Simulation summary

antiperovskite ZnCo₃N; PBEsol; magnetic moment: 0.46 μB/atom
Cs2Li4AsSb in Pmm2; PBEsol+D3; theoretical bandgap: 0.76 eV
Ga₂Al₂N₃P in P3m1, uniaxial strain ∥ [1-100]: +0.8%; HISS; theoretical bandgap: 0.00 eV
Sc₂GaZr₃N₆ in C2/m; HSE06; cell volume per atom: 11.4 Å³ per atom
2H-indium arsenide; PBEsol; incompressibility: 55 GPa; vs measured: InAs (zincblende, F-43m): bulk modulus 60 GPa
HfZrTaCu in I4/mmm; PET-OMat-S (machine-learned potential); VRH shear modulus G: 54.98 GPa; E_VRH: 144.3 GPa; ω_max(Γ) of the simulation cell: 194.2 cm-1; Poisson's ratio ν_H in the Hill approximation: 0.313; longitudinal wave velocity of the polycrystalline aggregate: 4.227 km s⁻¹; isotropic aggregate V_S: 2.207 km s⁻¹
NaLi2AgI4 in I-42m; r2SCAN+D4; E_f: -1.28 eV/atom
Zn2Sc3InO8 in R-3m; r2SCAN; effective mass of electrons: 0.37 m0
MgSnAsP in I2₁2₁2₁; r2SCAN; mass density: 3.932 g/cm3; mean nearest-neighbor separation: 2.557 Å; a-axis length: 5.955 Å; lattice parameter b: 6.027 Å; c: 11.72 Å; average nearest-neighbor distance at the 4-coordinate Sn site: 2.570 Å
BaPt₂P₄ in Immm; r2SCAN; E_f: -0.81 eV/atom
SnC₃Si₆ in Cm; HSE06; theoretical bandgap: 0.00 eV
YP5 in P21/m, +1.6% uniaxial strain along [010], other dimensions held; r2SCAN; ΔE vs. the undeformed cell: 2.838 meV per atom; axial stress under uniaxial loading (tensile positive): 2.749 GPa
ordered Mg₀.₅Zn₀.₅O in P-4m2, uniaxial strain ∥ [001]: -1%; r2SCAN; a-axis length: 3.253 Å; c: 4.457 Å; mass density: 4.284 g/cm3; mean nearest-neighbor separation: 1.966 Å; shortest Mg nearest-neighbour distance: 1.961 Å; longest Mg–X distance (X = first-shell neighbor): 1.961 Å
La₄Cu₃Zn in P4/mmm, at 8 GPa; MS-PBEl; cell volume per atom: 21.8 Å³ per atom
CuAl₂Se₄ in P-42m; rev-vdW-DF2; density of electronic states g(E) within roughly 0.2 eV on either side of the Fermi level: 0.592 states/eV per atom
TiNb₃ in P4/mmm; HSE06; theoretical bandgap: 0.00 eV